formula & space group & functional & density [g/cm³] & energy above competing phases [meV/atom] & cohesive energy [eV/atom] & states at Fermi level [per eV per atom] \\
\hline
palladium boride (Pd6B) & C2/c, #15 & r2SCAN+rVV10 & 11.14 & -5 & 4.91 & 0.57 \\